Computed values

Calculations on Mn_Ge in Ge-I (at the measured lattice, charge -1, spin 2, about Cs symmetry, nucleus: Ge with 4 Ge at 2.43 to 2.46 Å, 4.01 Å from the atom with the most spin, mean of 2 alike) with PBEsol on HSE06 geometries (remark: the isotropic part lacks core polarization) yield a ⁷³Ge Fermi contact hyperfine interaction of -5.68 MHz and a uniaxial part (A∥ − A_iso)/2 of the Ge-73 hyperfine tensor of -0.15 MHz.